Computed values

Cu2 cluster on H-terminated Si(111) (one H per top Si atom), most favorable lying-down configuration / r2SCAN+rVV10 / shortest Cu-Cu bond length in the cluster 2.23 Å / nearest-neighbour distance to surface H 1.62 Å / total Bader charge of the cluster -0.04 e / cluster net spin magnetic moment from Hirshfeld analysis 0.0 Bohr magnetons / cluster–support adhesion energy, E_adh (gas-phase cluster fixed in the adsorbed geometry as reference, positive for binding) 1.89 eV
Mo [Im-3m], step along [01-1] (that of faces tilted towards (111)) on the (211) surface, unreconstructed, one layer high, from the vicinal (533) surface with terraces 14.4 Å wide, for the Mo atom with 7 neighbours within 3.25 Å / GGA-PBEsol / displacement u⊥ from the bulk lattice site (normal to the vicinal plane, positive outwards) -0.26 Å / mean bond-length relaxation (d − d_bulk)/d_bulk -4.5 % / εd − EF (occupied states only) -2.09 eV
α-cristobalite SiO2(101) with 4.9 single silanols per nm², band of the bend of OH bonded to Si (mixed with the rock of CH3 bonded to C; the highest in wavenumber of 3 such; one mode per cell) at the reacting site after the step O-H* + Mo(NtBu)2(NMe2)2 → O-Mo(NtBu)2(NMe2)* + HNMe2, 1.6 nm² cell / rev-vdW-DF2 (remark: such values missed their lab check in r2SCAN+rVV10; the product may have lower forms) / harmonic frequency 1024 1/cm
gaseous PtF, name: platinum monofluoride / CCSD(T)//ωB97X-D3(BJ) (remark: not checked against measurements; includes a large, rough spin-orbit shift; a ground state's spin is unsure) / adiabatic ionization energy 9.90 eV
CH4 on the 2×1 Ge(100) surface, each dimer half OH- and half H-terminated, with the OH ends all on one side of the row, molecular adsorption, coverage 0.78 nm⁻² / HSE06-D3//r2SCAN+rVV10 (remark: not checked against measurements) / energy of adsorption, negative when adsorption is favorable -0.15 eV
solid Zn(C9H16NO2)2 (C9H16NO2 has SMILES COCCCN=C(C)C=C(C)[O-]), crystal of discrete molecules packed in P2/c, 2 f.u. in the primitive cell / PBE0-D4//rev-vdW-DF2 (remark: the same calculation in rev-vdW-DF2 missed its lab check on differences between like compounds) / static-lattice sublimation energy 141.4 kJ mol⁻¹ / molar sublimation enthalpy Δ_subH_m(298 K) 137.1 kJ mol⁻¹ / D4 dispersion contribution to the static sublimation energy 160.3 kJ mol⁻¹
reaction RhF6(g) + 4 [Al(CH3)2Cl]2(g) + 9/2 H2(g) → RhAl(s) + 4 Al(CH3)Cl2(g) + 3 Al(CH3)F2(g) + 9 CH4(g) / rev-vdW-DF2 (remark: this method missed its lab check, putting depositions too far uphill) / reaction energy from total electronic energies -17.75 eV / Gibbs reaction energy at 200 °C, all gases at 1 bar each -21.80 eV / Gibbs reaction energy at 300 °C, all gases at 1 bar each -22.72 eV / Gibbs reaction energy at 400 °C, all gases at 1 bar each -23.60 eV
a-InGaZnO4 at a low density of 5.53 g/cm³, O vacancy (charge +1; the missing O was bonded to 3 In and 1 Ga; nearest metals Ga at 1.8 Å, In at 2.3 Å, In at 2.5 Å, In at 2.7 Å and Ga at 3.3 Å) / LAK on r2SCAN geometries (remark: not checked against measurements; a learned potential made the glass; this form is never the stable one in HSE06) / In, Ga and H hyperfine-induced ESR width (SD of the full spectrum about its centre) 120.0 mT / RMS field spread σB of the whole In, Ga and H EPR hyperfine pattern about its center of gravity (largest single-nucleus contribution excluded) 11.8 mT / fractional spin participation ratio in a supercell of approximately 170 atoms 0.028
F segregated at the Σ9 (221)[1-10] symmetric tilt grain boundary in fcc Cu, solute in place of a boundary-plane Cu atom, 1 per 0.77 nm² / r²SCAN (remark: this method missed its lab check) / segregation energy relative to a substitutional site in bulk Cu (negative = favorable segregation) -0.66 eV
H in place of one Sc atom 4.9 Å below the Al/Sc-terminated Al3Sc(111) surface, H sits at the side of the vacancy, whose formation is included / RPBE on rescaled rev-vdW-DF2 geometries (remark: the same calculation in rev-vdW-DF2 missed its lab check on pure metals) / substitution energy (H taken from gaseous ½ H2, Sc returned to solid Sc) 2.88 eV
zincblende SiC, carbon-site tin, charge state 0, defect concentration 1×10²⁰ cm⁻³, T = 300 K, within the RTA / PBEsol (partly with r2SCAN force constants) + T-matrix and Boltzmann transport (remark: the same calculation in r2SCAN missed its lab check; may not be converged in the phonon mesh) / phonon frequency f_50 at 50% of the accumulated κph 2.9 THz / phonon MFP Λ at κ_cum/κL = 50% 240 nm
the gas-phase dissociation Mo(NtBu)Br⁺ → MoBr⁺ + NtBu / ωB97M-V//ωB97X-D3(BJ) (remark: not checked against measurements) / D(0 K) 5.13 eV
Si0.5Ge0.5(100)(2×1) with one H per dimer atom, etch step (*Si)2GeH2 + H(g) → (*Si)GeH3 + *Si• (H• breaking the Ge-Si back bond, from the Ge side; once the site has reacted with 1 H2), Ge site, starting bonds (Å): H 1.53, H 1.54, Si 2.39, Si 2.40, cell 1.22 nm² / rev-vdW-DF2//r2SCAN+rVV10 (remark: not checked against measurements; one random arrangement of the alloy) / product energy with respect to the separated reactants -1.05 eV
a Si dangling bond (backed by two Si and one O) near the interface of Al2O3 on Si(001), 0.6 Å into the Si from interface 2, the lower (001) face of Si against Al2O3, total charge 0, reaction: Si• + H2O → Si-OH + H / LC-ωPBE + transition-state theory with a kT/h prefactor (remark: one path at one site in one model; the molecule starts bonded to another atom; a route with other bond changes is lower; the released atom ends up bonded, not free; an end point may not be fully relaxed; not checked against measurements) / log10 of the ZPE-corrected forward rate constant in s⁻¹ at 125 °C -7.5 / log10 of the ZPE-corrected forward rate constant in s⁻¹ at 400 °C 1.1
wurtzite-structure GaN with 16.7% of its cation sites occupied by Y, 0 GPa, Ga40Y8N48 quasirandom supercell, single configuration, one polar domain / HSE (remark: not checked against measurements) / stiffness coefficient C11 293 GPa / stiffness coefficient C12 131 GPa / stiffness coefficient C13 112 GPa / stiffness coefficient C33 284 GPa / stiffness coefficient C44 80 GPa
oxygen vacancy after H addition in the near-interface region of Al2O3 (amorphous) on In2O3(001) (bixbyite), 1.9 angstroms inside the Al2O3 (amorphous) from interface 1 / r²SCAN (remark: one site in one model; one charge is only metastable; the passivant doesn't stay bonded at the defect; includes a wider rearrangement of the stack; its depth differs with its charge; the same calculation in HSE06 missed its lab check) / E(+3/+1) − EV in bixbyite In2O3 2.90 eV
non-crystalline In–Ga–Zn oxide with [In]:[Ga]:[Zn] = 4:2:3, O atom (bonded to 3 In and 1 Zn; 3.10 Å from the defect) at an O vacancy (charge +2; the missing O was bonded to 2 In, 1 Ga and 1 Zn; nearest metals In at 2.0 Å, Zn at 2.3 Å, Ga at 2.3 Å, In at 2.7 Å and In at 3.4 Å) / r²SCAN (remark: such values missed their lab check; a learned potential made the glass; the structure isn't a minimum in HSE06) / ¹⁷O C_Q -2.22 MHz / asymmetry parameter η of the electric field gradient tensor 0.85
diamond (C), selenium at a substitutional site, zero net charge / HSE (remark: from a small supercell, whose images affect the defect strongly; rough, as an atom is too loosely held to be harmonic; rough, as it relaxed to another structure than r2SCAN's; that move may be an artifact of one k-point; rough, as its distortion may be an artifact of one k-point) / on-site force constant of Se along the softest direction 31.8 eV/Å² / middle eigenvalue of the on-site force-constant matrix of Se 46.5 eV/Å² / on-site force constant of Se along the stiffest direction 47.3 eV/Å²
gaseous Ti(NCO)(OMe)3, name: (isocyanato)trimethoxotitanium / ωB97X-D3(BJ) / d(Ti–N) 1.933 Å / Ti(center)–O(ligand) distance 1.774 Å / θ_N-Ti-O 110 ° / angle between two Ti–O bonds 109 °
CoSi2 [Fm-3m, no. 225], free-standing [100] NW (diameter 0.6 nm), 12 atoms per unit cell, composition Co4Si8, T = 300 K, transport along the wire axis / RPBE on rescaled r2SCAN geometries (remark: not checked against measurements; partly reconstructed from the ideal cut) / ballistic electrical conductance for a chemical potential shift of -0.2 eV 1.80 G₀ / ballistic electrical conductance for a chemical potential shift of -0.1 eV 1.72 G₀ / ballistic electrical conductance for a chemical potential shift of +0.1 eV 0.900 G₀ / ballistic electrical conductance for a chemical potential shift of +0.2 eV 0.940 G₀
gaseous Ir(OH)3⁻, anion of: trihydroxoiridium / ωB97M-V//ωB97X-D3(BJ) / spin multiplicity of the ground state 2
the gas-phase abstraction ZnCl2 + SiH3 → ZnCl + SiH3Cl / r2SCAN-D4//ωB97X-D3(BJ) (remark: the same calculation in ωB97M-V missed its lab check on activation energies) / doublet TS enthalpy relative to isolated reactants (T = 298 K) -3.0 kJ mol⁻¹
Y- and Ta-codoped o-HfO2 (Pca2₁), Y at 12.5% and Ta at 12.5% of the cation sublattice, σ = 0, Hf24Y4Ta4O64 SQS (one configuration), homogeneous P reversal through Pbcm, O anions traversing the metal planes / DFT-LDA (remark: not checked against measurements) / polarization switching barrier 149.5 meV per formula unit / energy difference between the reversed and initial states at fixed dopant positions 0.3 meV per formula unit / c-axis spontaneous polarization, half the polarization change on switching 67.4 μC/cm²
the coincidence interface of tetragonal WSi2(110) with Ti-terminated TiN(111), matched at 4:9 surface cells, rotated by 0.2°, TiN strained by 1.2% and 0.4% / GGA-PBEsol (remark: not checked against measurements; an idealized interface) / work of separation between the interfacial WSi2 layer and the rest of the WSi2 4.66 J/m2